Relaxed structures from a DFT study of Mg on In's site in In2O3 (Ia-3)

They can include metastable forms, forms that only their symmetry keeps from distorting, and reference structures, such as a clean host or a free molecule. Many lattices were held, and may come from another functional. Learned potentials proposed many of the starting structures, and made any amorphous part.

A supercell with the defect (31 In, 1 Mg and 48 O atoms, charge -1), relaxed in r2SCAN:
80
Lattice="0 10.157 0 0 0 -10.157 -10.157 0 0" pbc="T T T"
In -2.497 2.155 -10.141
In -2.52 7.294 -10.15
O -6.494 1.345 -9.188
O -3.648 3.724 -9.194
O -8.728 6.421 -9.201
O -1.398 8.827 -9.223
O -0.934 1.398 -8.827
O -9.189 3.663 -8.813
O -4.107 6.5 -8.815
O -6.043 8.729 -8.822
O -8.826 9.223 -8.758
O -3.735 0.956 -8.728
O -6.423 4.109 -8.736
O -1.336 6.043 -8.729
In -5.073 2.533 -7.969
In -10.141 7.66 -8.002
In -2.154 10.141 -7.66
In -7.969 5.084 -7.624
In -2.88 5.073 -7.625
In -7.293 10.15 -7.636
In -0.007 2.521 -7.294
In -5.073 7.625 -7.278
O -8.812 0.969 -6.494
O -1.342 4.107 -6.5
O -6.419 6.046 -6.506
O -3.723 9.193 -6.509
O -6.048 1.421 -6.423
O -4.112 3.651 -6.418
O -9.193 6.509 -6.433
O -0.956 8.728 -6.421
O -6.499 8.815 -6.05
O -1.428 1.335 -6.043
O -8.736 3.735 -6.049
O -3.652 6.418 -6.045
In -5.078 0 -5.079
In 0 0 -5.079
In -7.624 2.189 -5.074
In -2.532 2.88 -5.073
In -5.078 5.079 -5.079
In 0 5.079 -5.079
In -7.625 7.278 -5.084
In -2.533 7.968 -5.084
O -3.657 1.342 -4.107
O -6.505 3.739 -4.112
O -1.421 6.423 -4.109
O -8.729 8.822 -4.115
O -9.201 1.43 -3.736
O -0.963 3.648 -3.724
O -3.738 4.112 -3.651
O -8.814 6.05 -3.657
O -6.045 6.506 -3.739
O -4.109 8.736 -3.735
O -1.345 9.188 -3.663
O -6.434 0.964 -3.648
In -5.084 2.532 -2.88
In -10.149 7.636 -2.864
In -8.002 0.016 -2.498
In -2.864 0.008 -2.521
In -7.277 5.084 -2.532
In -2.188 5.073 -2.533
In -0.016 2.498 -2.155
In -5.083 7.624 -2.189
O -1.331 0.934 -1.399
O -8.821 4.115 -1.428
O -3.734 6.048 -1.421
O -6.421 9.201 -1.43
O -4.114 1.428 -1.335
O -6.05 3.657 -1.342
O -0.968 6.494 -1.344
O -9.223 8.758 -1.331
O -1.429 3.736 -0.956
O -6.508 6.433 -0.963
O -3.663 8.813 -0.969
O -8.759 1.331 -0.934
In -5.079 0 0
Mg 0 0 0
In -7.636 2.863 -0.008
In -5.078 5.079 0
In 0 5.078 0
In -7.659 8.003 -0.016

A supercell with the defect (31 In, 1 Mg and 48 O atoms, charge -1), relaxed in HSE06:
80
Lattice="0 10.157 0 0 0 -10.157 -10.157 0 0" pbc="T T T"
In -2.498 2.158 -10.142
In -2.521 7.295 -10.15
O -6.493 1.344 -9.182
O -3.649 3.726 -9.187
O -8.729 6.419 -9.195
O -1.402 8.821 -9.21
O -0.947 1.403 -8.821
O -9.182 3.664 -8.813
O -4.101 6.498 -8.816
O -6.045 8.731 -8.823
O -8.821 9.21 -8.755
O -3.737 0.962 -8.729
O -6.421 4.104 -8.737
O -1.334 6.046 -8.731
In -5.073 2.533 -7.967
In -10.142 7.658 -7.999
In -2.158 10.142 -7.658
In -7.967 5.083 -7.624
In -2.877 5.072 -7.625
In -7.294 10.15 -7.636
In -0.007 2.521 -7.294
In -5.072 7.625 -7.28
O -8.813 0.975 -6.493
O -1.341 4.101 -6.498
O -6.417 6.051 -6.505
O -3.725 9.187 -6.508
O -6.053 1.42 -6.421
O -4.106 3.652 -6.417
O -9.187 6.508 -6.432
O -0.962 8.729 -6.419
O -8.737 3.736 -6.053
O -3.652 6.417 -6.051
O -6.498 8.816 -6.056
O -1.427 1.334 -6.045
In -5.078 0 -5.079
In 0 0 -5.079
In -7.624 2.19 -5.074
In -2.532 2.877 -5.072
In -5.079 5.079 -5.079
In 0 5.078 -5.079
In -7.625 7.28 -5.085
In -2.533 7.967 -5.084
O -3.659 1.341 -4.101
O -6.505 3.74 -4.106
O -1.42 6.421 -4.104
O -8.73 8.823 -4.112
O -9.195 1.428 -3.738
O -0.97 3.649 -3.726
O -3.74 4.106 -3.652
O -8.816 6.056 -3.659
O -6.051 6.505 -3.74
O -4.104 8.737 -3.736
O -1.344 9.182 -3.664
O -6.431 0.971 -3.649
In -5.085 2.532 -2.877
In -10.15 7.636 -2.863
In -7.999 0.015 -2.499
In -2.863 0.008 -2.521
In -7.28 5.085 -2.532
In -2.19 5.074 -2.533
In -0.015 2.499 -2.158
In -5.083 7.624 -2.19
O -1.336 0.947 -1.403
O -8.823 4.112 -1.427
O -3.736 6.054 -1.42
O -6.419 9.195 -1.428
O -4.112 1.427 -1.335
O -6.056 3.659 -1.342
O -0.975 6.493 -1.344
O -9.21 8.755 -1.336
O -1.428 3.738 -0.962
O -6.508 6.432 -0.971
O -3.663 8.813 -0.975
O -8.754 1.336 -0.947
In -5.078 0 0
Mg 0 0 0
In -7.636 2.863 -0.007
In -5.078 5.079 0
In 0 5.079 0
In -7.658 7.999 -0.015

A supercell with the defect (31 In, 1 Mg and 48 O atoms, charge -1), relaxed in PBEsol:
80
Lattice="0 10.157 0 0 0 -10.157 -10.157 0 0" pbc="T T T"
In -2.498 2.154 -10.141
In -2.52 7.292 -10.148
O -6.493 1.345 -9.186
O -3.65 3.724 -9.192
O -8.728 6.422 -9.2
O -1.395 8.825 -9.223
O -0.934 1.395 -8.825
O -9.186 3.664 -8.812
O -4.104 6.498 -8.814
O -6.043 8.73 -8.822
O -8.825 9.222 -8.762
O -3.735 0.958 -8.729
O -6.423 4.106 -8.738
O -1.335 6.044 -8.73
In -5.074 2.533 -7.969
In -10.14 7.658 -8.003
In -2.154 10.14 -7.659
In -7.969 5.083 -7.624
In -2.88 5.072 -7.625
In -7.292 10.148 -7.636
In -0.009 2.521 -7.292
In -5.072 7.625 -7.277
O -8.812 0.971 -6.493
O -1.343 4.104 -6.498
O -6.418 6.048 -6.505
O -3.723 9.191 -6.507
O -6.051 1.419 -6.423
O -4.11 3.653 -6.419
O -9.191 6.507 -6.434
O -0.958 8.728 -6.422
O -8.738 3.734 -6.051
O -6.497 8.814 -6.053
O -1.427 1.335 -6.044
O -3.652 6.418 -6.048
In -5.078 0 -5.079
In 0 0 -5.079
In -7.624 2.188 -5.074
In -2.532 2.88 -5.072
In -5.078 5.079 -5.079
In 0 5.079 -5.079
In -7.625 7.277 -5.085
In -2.533 7.969 -5.083
O -3.659 1.343 -4.104
O -6.505 3.739 -4.11
O -1.419 6.423 -4.106
O -8.73 8.822 -4.114
O -6.434 0.966 -3.65
O -9.199 1.429 -3.735
O -0.966 3.651 -3.723
O -3.739 4.11 -3.653
O -8.814 6.053 -3.66
O -6.047 6.505 -3.739
O -4.106 8.738 -3.734
O -1.345 9.186 -3.664
In -5.085 2.532 -2.88
In -10.148 7.636 -2.865
In -8.003 0.017 -2.499
In -2.865 0.009 -2.521
In -7.277 5.085 -2.533
In -2.188 5.074 -2.533
In -0.017 2.499 -2.154
In -5.083 7.624 -2.188
O -1.332 0.935 -1.395
O -8.822 4.113 -1.427
O -3.734 6.051 -1.419
O -6.422 9.199 -1.429
O -4.113 1.427 -1.335
O -6.053 3.66 -1.343
O -0.971 6.493 -1.345
O -9.222 8.762 -1.332
O -1.429 3.735 -0.958
O -6.507 6.434 -0.966
O -3.664 8.812 -0.971
O -8.762 1.332 -0.935
In -5.078 0 0
Mg 0 0 0
In -7.636 2.865 -0.009
In -5.078 5.079 0
In 0 5.079 0
In -7.658 8.003 -0.017

A supercell with the defect (31 In, 1 Mg and 48 O atoms, charge -1), relaxed in RPBE:
80
Lattice="0 10.157 0 0 0 -10.157 -10.157 0 0" pbc="T T T"
In -2.494 2.148 -10.136
In -2.519 7.292 -10.149
O -6.5 1.34 -9.19
O -3.637 3.728 -9.196
O -8.714 6.419 -9.206
O -1.395 8.836 -9.241
O -0.916 1.395 -8.836
O -9.19 3.657 -8.817
O -4.106 6.509 -8.821
O -6.043 8.717 -8.831
O -8.835 9.241 -8.762
O -3.738 0.951 -8.715
O -6.417 4.11 -8.727
O -1.326 6.043 -8.717
In -5.072 2.533 -7.97
In -10.135 7.662 -8.01
In -2.147 10.135 -7.662
In -7.97 5.085 -7.624
In -2.879 5.072 -7.625
In -7.292 10.149 -7.638
In -0.008 2.519 -7.292
In -5.072 7.625 -7.278
O -8.816 0.967 -6.501
O -1.335 4.106 -6.509
O -6.411 6.044 -6.516
O -3.727 9.196 -6.52
O -6.046 1.43 -6.417
O -4.112 3.641 -6.412
O -9.196 6.52 -6.43
O -0.951 8.715 -6.419
O -6.509 8.821 -6.051
O -1.44 1.326 -6.043
O -8.726 3.74 -6.047
O -3.641 6.411 -6.044
In -5.078 0 -5.079
In 0 0 -5.079
In -7.624 2.187 -5.072
In -2.531 2.879 -5.072
In -5.078 5.078 -5.079
In 0 5.079 -5.079
In -7.625 7.277 -5.085
In -2.533 7.97 -5.085
O -3.648 1.336 -4.106
O -6.516 3.746 -4.113
O -1.431 6.417 -4.111
O -8.717 8.831 -4.114
O -9.206 1.442 -3.739
O -0.961 3.637 -3.728
O -6.044 6.516 -3.746
O -4.11 8.727 -3.74
O -1.34 9.19 -3.657
O -6.429 0.961 -3.638
O -3.745 4.113 -3.641
O -8.821 6.051 -3.648
In -5.085 2.532 -2.88
In -10.149 7.638 -2.865
In -8.009 0.021 -2.495
In -2.865 0.008 -2.519
In -7.277 5.085 -2.532
In -2.187 5.072 -2.533
In -5.085 7.624 -2.187
In -0.021 2.495 -2.148
O -1.321 0.916 -1.395
O -8.83 4.114 -1.44
O -3.74 6.047 -1.431
O -6.418 9.206 -1.442
O -4.114 1.44 -1.327
O -6.051 3.648 -1.336
O -0.967 6.5 -1.341
O -9.241 8.762 -1.322
O -1.442 3.738 -0.952
O -6.52 6.43 -0.961
O -3.656 8.817 -0.967
O -8.762 1.321 -0.916
In -5.078 0 0
Mg 0 0 0
In -7.638 2.865 -0.008
In -5.078 5.079 0
In 0 5.078 0
In -7.662 8.01 -0.022
